Crystal & Space group & System & Functional & Result \\
\hline
CaMg2Ga2N4 & Cm & at 300 K & r²SCAN & median MFP of heat-carrying phonons 45 nm; median speed of heat-carrying phonons 3.8 km s⁻¹; median relaxation time τ of the heat carriers 11 ps \\
B-Ta2O5 & No. 15 & XPS O 1s signal & HSE06 & core-level binding energy referenced to the VBM 526.59 eV \\